bimolecular gas-phase addition step BH3 + MoOF4 → MoH(BH2O)F4; CCSD(T)//ωB97X-D3(BJ) (remark: not checked against measurements; its basis overbinds saddles with such heavy atoms, so the barrier is probably too low); relative enthalpy ΔH of the singlet TS in step 1 of 2 at 298 K (separated reactants as zero): 17.8 kJ mol⁻¹
the gas-phase ligand exchange TiCl4 + Al(CH3)3 → Ti(CH3)Cl3 + Al(CH3)2Cl; CCSD(T)//ωB97X-D3(BJ) (remark: not checked against measurements; its basis overbinds saddles with such heavy atoms, so the barrier is probably too low); relative enthalpy ΔH of the singlet TS in step 2 of 2 at 298 K (separated reactants as zero): -14.2 kJ mol⁻¹
gas-phase ligand exchange Ru(EtCp)2 + Al(CH3)3 → Ru(EtCp)(CH3) + Al(EtCp)(CH3)2; r2SCAN-D4//ωB97X-D3(BJ) (remark: not checked against measurements); relative enthalpy ΔH of the singlet TS in step 2 of 2 at 298 K (separated reactants as zero): 184.9 kJ mol⁻¹
reaction of WOF4 with Si2H6 to form WO(SiH3)F3 and SiH3F in the gas phase; CCSD(T)//ωB97X-D3(BJ) (remark: not checked against measurements; DFT didn't confirm the whole path; part of the path wasn't followed, so the barrier may be higher; its basis overbinds saddles with such heavy atoms, so the barrier is probably too low); enthalpy barrier at 298 K for the singlet channel relative to the free reactants: 141.3 kJ mol⁻¹
the gas-phase ligand exchange TiBr4 + BCl3 → TiBr3Cl + BBrCl2; PW6B95-D3(BJ)//ωB97X-D3(BJ) (remark: not checked against measurements); relative enthalpy ΔH of the singlet TS in step 2 of 2 at 298 K (separated reactants as zero): 42.6 kJ mol⁻¹
bimolecular gas-phase addition step HCHO + MoO2Cl2 → Mo(HCOO)(OH)Cl2; PW6B95-D3(BJ)//ωB97X-D3(BJ) (remark: not checked against measurements); relative enthalpy of the triplet transition state for step 1 of 2 at 298 K (separated reactants = 0): 234.9 kJ mol⁻¹
the gas-phase addition MoOCl4 + BCl3 → Mo(BCl2O)Cl5; CCSD(T)//ωB97X-D3(BJ) (remark: not checked against measurements; its basis overbinds saddles with such heavy atoms, so the barrier is probably too low); relative enthalpy ΔH of the singlet TS in step 1 of 2 at 298 K (separated reactants as zero): 53.0 kJ mol⁻¹
Ga(CH3)3 + TiCl4 → Ga(CH3)2Cl + Ti(CH3)Cl3 (gas-phase ligand exchange); r2SCAN-D4//ωB97X-D3(BJ) (remark: not checked against measurements; a lower saddle may exist); relative enthalpy ΔH of the singlet TS in step 1 of 2 at 298 K (separated reactants as zero): 0.3 kJ mol⁻¹
the gas-phase oxidative addition RhCp(CO) + CH4 → RhH(CH3)Cp(CO); PBE0-D3(BJ)//ωB97X-D3(BJ) (remark: the same calculation in ωB97M-V missed its lab check on activation energies); relative enthalpy ΔH of the singlet TS in step 2 of 2 at 298 K (separated reactants as zero): -34.1 kJ mol⁻¹
oxidative addition reaction Ru(dmbd)(CO)2 + CH4 → RuH(dmbd)(CH3)(CO)2 in the gas phase, dmbd: 2,3-dimethylbutadiene; ωB97M-V//ωB97X-D3(BJ) (remark: this method missed its lab check on activation energies); relative enthalpy ΔH of the singlet TS in step 1 of 2 at 298 K (separated reactants as zero): 39.1 kJ mol⁻¹
gas-phase ligand exchange Cu(Me-amd) + SiH3N(CH3)2 → Cu(N(CH3)2) + SiH3N(C(CH3)(NCH3))(CH3), Me-amd: N,N'-dimethylacetamidinate; PBE0-D3(BJ)//ωB97X-D3(BJ) (remark: not checked against measurements); relative enthalpy ΔH of the singlet TS in step 1 of 2 at 298 K (separated reactants as zero): -85.3 kJ mol⁻¹
SiF4 + Al(CH3)2Cl → SiClF3 + Al(CH3)2F (gas-phase ligand exchange); ωB97M-V//ωB97X-D3(BJ) (remark: not checked against measurements); relative enthalpy ΔH of the singlet TS in step 2 of 2 at 298 K (separated reactants as zero): 9.2 kJ mol⁻¹
gas-phase silylation Ir(CH2CHCHCH2)Cp + SiH4 → Ir(CH2CHCHCH2)(SiH3) + CpH; r2SCAN-D4//ωB97X-D3(BJ) (remark: not checked against measurements); relative enthalpy ΔH of the singlet TS in step 2 of 2 at 298 K (separated reactants as zero): 84.6 kJ mol⁻¹
Ni(CH2CHCH2)2 + AlCl3 → Ni(CH2CHCH2)Cl + Al(CH2CHCH2)Cl2 (gas-phase ligand exchange); PBE0-D3(BJ)//ωB97X-D3(BJ) (remark: not checked against measurements; a lower saddle may exist); relative enthalpy ΔH of the singlet TS in step 1 of 2 at 298 K (separated reactants as zero): -44.6 kJ mol⁻¹
vapor-phase conversion of CoCl2 and SiH3 into CoCl and SiH3Cl by an abstraction mechanism; CCSD(T)//ωB97X-D3(BJ) (remark: the same calculation in ωB97M-V missed its lab check on activation energies; the saddle lies below the separated products; part of the path wasn't followed, so the barrier may be higher; its basis overbinds saddles with such heavy atoms, so the barrier is probably too low); transition-state enthalpy at 298 K (relative to the separated reactants, triplet path): -130.3 kJ/mol
gas-phase ligand exchange MoH2Cp2 + AlCl3 → MoH2CpCl + AlCpCl2; PW6B95-D3(BJ)//ωB97X-D3(BJ) (remark: not checked against measurements); relative enthalpy ΔH of the singlet TS in step 1 of 2 at 298 K (separated reactants as zero): 39.8 kJ mol⁻¹